First-principles data

Formula	Symmetry	Case	Method	Remark	Result
Ba3ZnTiWO9	P63mc	(10-10) surface	band alignment (HSE06, as a correction to r2SCAN)	about 1.4 eV more on a face of like energy	barrier for holes from InP by HSE06 -0.06 eV; limiting barrier from InP by HSE06 at the most stable face -0.06 eV
La3VO6	Cmc21	(110) surface	band alignment (HSE06, as a correction to r2SCAN)	about 0.8 eV more on a face of like energy	barrier for holes from InP by HSE06 -2.47 eV; limiting barrier from InP by HSE06 at the most stable face -2.47 eV
orthorhombic VCdO₃Cl (010)	Pnma	against: InP	band alignment (HSE06, as a correction to r2SCAN+rVV10)	about 0.3 eV more on a face of like energy	barrier for holes from InP by HSE06 2.94 eV